Ta4Nb4MnFe (Cmmm), +2.4% uniaxial strain along [010] | r2SCAN (remark: without LO-TO splitting) | maximum zone-center phonon frequency (no LO-TO splitting) 262 cm^-1
CaIr3B (Pm-3m) | PBEsol (remark: without LO-TO splitting) | maximum zone-center phonon frequency (no LO-TO splitting) 603 cm^-1
Cs2TeCl4I2 (I4/mmm), at 4.5 GPa | PBEsol (remark: without LO-TO splitting) | maximum zone-center phonon frequency (no LO-TO splitting) 286 cm^-1
ScTiCo4 (F-43m) | PBEsol (remark: without LO-TO splitting) | maximum zone-center phonon frequency (no LO-TO splitting) 362 cm^-1
CdMgPt2Al (I-4m2) | optPBE-vdW (remark: without LO-TO splitting) | maximum zone-center phonon frequency (no LO-TO splitting) 375 cm^-1
BaMgAl3 (I-4m2), +2% uniaxial strain along [100], other dimensions held | HSE06 (remark: without LO-TO splitting) | maximum zone-center phonon frequency (no LO-TO splitting) 311 cm^-1
Cd4SSe2Te (R3m) | PBEsol (remark: without LO-TO splitting) | maximum zone-center phonon frequency (no LO-TO splitting) 271 cm^-1
CaScLi2Ga2 (P-3m1), +1.5% biaxial strain in the (0001) plane | HSE06 (remark: without LO-TO splitting) | maximum zone-center phonon frequency (no LO-TO splitting) 380 cm^-1
Ir4Cu3 (R3), at 20 GPa | r2SCAN (remark: without LO-TO splitting) | maximum zone-center phonon frequency (no LO-TO splitting) 254 cm^-1
Ra2CdSeO6 (Fm-3m), on the lattice of Ra2ZnSeO6 | PET-MAD-S 1.6 (machine-learned potential) (remark: without LO-TO splitting) | maximum zone-center phonon frequency (no LO-TO splitting) 681 cm^-1
C5P4 (R3c), at 0.5 GPa | rVV10 (remark: without LO-TO splitting) | maximum zone-center phonon frequency (no LO-TO splitting) 1494 cm^-1
Hf2TaSe4Te2 (P3m1), -0.5% uniaxial strain along [1-100] | rVV10 (remark: without LO-TO splitting) | maximum zone-center phonon frequency (no LO-TO splitting) 219 cm^-1
Sc3HfNb2P6 (C2/m) | PET-OMAD-S (machine-learned potential) (remark: without LO-TO splitting) | maximum zone-center phonon frequency (no LO-TO splitting) 385 cm^-1
La6MoO12 (R-3), +1.5% biaxial strain in the (10-10) plane | r2SCAN (remark: without LO-TO splitting) | maximum zone-center phonon frequency (no LO-TO splitting) 709 cm^-1
LaTaN2O (Fmm2) | PBEsol (remark: without LO-TO splitting) | maximum zone-center phonon frequency (no LO-TO splitting) 903 cm^-1
NaB2NbO6 (R-3) | r2SCAN (remark: without LO-TO splitting) | maximum zone-center phonon frequency (no LO-TO splitting) 1222 cm^-1
CeZrPd2Sb2 (P-3m1) | PBEsol (remark: not the ground state; without LO-TO splitting) | maximum zone-center phonon frequency (no LO-TO splitting) 187 cm^-1
In2Sb2S3Se3 (R3m), on the lattice of Bi2Sb2S3Se3 | rVV10 (remark: without LO-TO splitting) | maximum zone-center phonon frequency (no LO-TO splitting) 239 cm^-1
In4GaN5 (R3m) | r2SCAN (remark: without LO-TO splitting) | maximum zone-center phonon frequency (no LO-TO splitting) 669 cm^-1
Al3N2P (P3m1), +1.5% shear strain between [0001] and [11-20] | PBEsol (remark: without LO-TO splitting) | maximum zone-center phonon frequency (no LO-TO splitting) 746 cm^-1
InGaB2P3Sb (Cm), on the lattice of InGaB2As3Sb | r2SCAN (remark: without LO-TO splitting) | maximum zone-center phonon frequency (no LO-TO splitting) 615 cm^-1
MgLa3O (Pm-3m) | SG4 (remark: without LO-TO splitting) | maximum zone-center phonon frequency (no LO-TO splitting) 342 cm^-1
Au3Al (P4/mmm) | r2SCAN (remark: without LO-TO splitting) | maximum zone-center phonon frequency (no LO-TO splitting) 160 cm^-1
PSeBr (R3m) | PET-OMat-S+D3(BJ) (machine-learned potential) (remark: without LO-TO splitting) | maximum zone-center phonon frequency (no LO-TO splitting) 370 cm^-1